According to r2SCAN+rVV10, KLiBe$_2$F$_6$ (P3) has a calculated band gap of 7.01 eV.

At the r2SCAN+rVV10 level, Ti$_3$TaC$_2$N$_2$ (R$\bar{3}$m) shows a calculated band gap of 0.00 eV.

According to HSE06 with spin-orbit coupling, LiPt$_2$S$_3$ (P6$_3$mc) has a calculated band gap of 1.98 eV.

According to HSE, Rb$_7$Ag$_3$W$_2$O$_8$ (Cm) has a calculated band gap of 1.14 eV.

At the HSE level, Nb$_2$O$_2$Br$_3$Cl (P1) shows a calculated band gap of 1.81 eV.

According to G0W0 with spin-orbit coupling, Tl4As2O7 (P-3m1) has a calculated band gap of 4.15 eV.

According to DD-r2SCANH, diboron trioxide (B$_2$O$_3$) (P4$_1$2$_1$2) has a calculated band gap of 10.87 eV. In the lab, B2O3 (amorphous) shows an optical gap of 7.2 eV (UV absorption edge).

At the HSE level, LiH$_2$SeI (Pmma) shows a calculated band gap of 4.26 eV.

At the GW (G₀W₀@r2SCAN) level, WMoTe$_4$ (P$\bar{6}$m2) (start: r²SCAN) shows a calculated band gap of 1.12 eV.

According to HSE, NaGaBrCl3 (Cm) has a calculated band gap of 5.13 eV.

According to HSE, Mg$_2$PtTe$_2$I$_4$ (P$\bar{3}$m1) has a calculated band gap of 1.14 eV.

According to HSE, KGeP (R3m) has a calculated band gap of 1.38 eV.

According to HSE, SrMgBe$_2$H$_8$ (P$\bar{3}$) has a calculated band gap of 5.34 eV.

At the GGA-PBEsol level, NbO$_2$(ClO$_2$) (P2$_1$) shows a calculated band gap of 1.45 eV.

According to r²SCAN, NbCo$_2$Si$_2$ (I4/mmm) has a calculated band gap of 0.00 eV.

At the HSE level, 1T-TiSeS (P3m1) shows a calculated band gap of 0.18 eV.